Simulation summary

a-SiO2 surface at a coverage of 4.1 OH/nm², band of the antisymmetric C-H stretch of CH3 bonded to Si (6 modes per cell) at the reacting site after the step O-H* + SiMe3(OEt) → O-SiMe3* + EtOH, simulation cell of 1.5 nm² by DFT-PBEsol (remark: not checked against measurements; one small patch, and a learned potential made the glass; the product may have lower forms) → out-of-plane IR intensity per cell 3.7 km/mol